DFT results

monoclinic TiHfN2 (C2/m)
functional: vdW-DF-cx
electronic density of states near the Fermi level (within about 0.2 eV): 0.325 states/eV per atom

tetragonal Pb4C3Ge (P-4m2), (001)-plane biaxial strain: -1.5%
functional: DFT-PBEsol
remark: doubtful
electronic density of states near the Fermi level (within about 0.2 eV): 0.188 states/eV per atom
energy relative to the unstrained structure: 2.985 meV per atom

rhombohedral Mn3CrO6 (R3)
functional: DFT-PBE
electronic density of states near the Fermi level (within about 0.2 eV): 0.472 states/eV per atom
spin polarization ratio near the Fermi energy: 99.56 %
maximum local spin moment: 3.860 μB

monoclinic CuC2N2Te2 (C2/m)
functional: DFT (LDA)
electronic density of states near the Fermi level (within about 0.2 eV): 0.128 states/eV per atom